DFT results

We ran MS1 on rhombohedral Br6CsI (No. 148) and found that its formation enthalpy is -0.56 eV atom⁻¹.

We ran r²SCAN on In3Ga4P4As3 (R3m) (-1.5% biaxial strain in the (0001) plane) and found that its strain energy is 5.459 meV/atom and its ⟨σ_∥⟩ (tension positive) is -2.456 GPa.

When orthorhombic Pd3Rh (No. 59) (lattice fixed to that of RhNi3) is calculated with r²SCAN, the incompressibility is 642 GPa.

We ran AM05 on orthorhombic LaLuMgO4 (No. 39) (at p = 6 GPa) and found that its CBM effective mass is 1.19 mₑ.

When cubic Ta (No. 225) is calculated with PBEsol (remark: doubtful: the cell is unstable against strain in DFT), the second-order elastic constant C11 is 105.1 GPa, the second-order elastic constant C12 is 246.7 GPa and the second-order elastic constant C44 is 51.76 GPa.

When Mo2IrCo (P4/mmm) is calculated with MACE-MPA-0 (machine-learned potential), the modulus of rigidity (Hill average) is 138.0 GPa, the E_VRH is 358.2 GPa, the second-order elastic constant C11 is 407.6 GPa, the second-order elastic constant C12 is 242.3 GPa, the second-order elastic constant C13 is 214.8 GPa and the second-order elastic constant C33 is 500.2 GPa.

When orthorhombic Cr3Ir13 (No. 38) is calculated with HSE06, the theoretical bandgap is 0.00 eV.

When Hf5PbSe8 (C2/m) is calculated with r2SCAN+rVV10, the mass per unit volume is 8.889 g/cm³, the average nearest-neighbor distance ⟨d_NN⟩ is 2.698 angstrom, the a-axis length is 28.29 angstrom, the lattice parameter b is 3.613 angstrom, the lattice parameter c is 6.354 angstrom and the β (conventional cell) is 95.14 degrees.

We ran HSE06 on orthorhombic Al2CoCu2Nb (No. 51) (+2% strain along [010], no Poisson relaxation) and found that its theoretical bandgap is 0.00 eV.

When tetragonal Hf3Si2 (No. 127) is calculated with MS-B86bl, the mean atomic volume is 17.9 Å³ per atom.

We ran MS0 on rhombohedral Al3As8Ga5 (No. 160) (ordering with R3m symmetry, 12% of pairs unlike) (remark: doubtful: it includes the strain energy of another functional's geometry) and found that its formation enthalpy is -0.47 eV atom⁻¹.

When orthorhombic NbNi8V (No. 47) is calculated with SG4, the density of states within about 0.2 eV of the Fermi energy is 1.485 states/eV per atom.

When trigonal Ba2MnO6Pb (No. 164) (magnetic configuration: parallel) is calculated with optPBE-vdW, the largest atomic spin magnetic moment is 2.735 μB.

We ran HSE06 on orthorhombic Ca2CuNi2 (No. 71) and found that its mean atomic volume is 18.7 Å³ per atom.

We ran r²SCAN on cubic CGaRu3 (No. 221) (lattice fixed to that of Co3GaC) and found that its Poisson's ratio (Hill) is 0.320, its polycrystalline longitudinal sound velocity is 9.253 km/s, its transverse elastic wave velocity in the polycrystal is 4.760 km/s and its Θ_D (elastic) is 734.4 K.

When tetragonal SeTe2Zn3 (No. 119) is calculated with PET-MAD-S 1.6 (machine-learned potential), the incompressibility is 50 GPa.